LaZnGe (space group P6_3/mmc, hexagonal)
functional: DFT (r2SCAN)
shear modulus: 58.4 GPa
Young's modulus: 140 GPa
Poisson ratio: 0.20
density: 6.62 g/cm³
hydrostatic bulk modulus: 76.4 GPa
universal anisotropy index: 0.10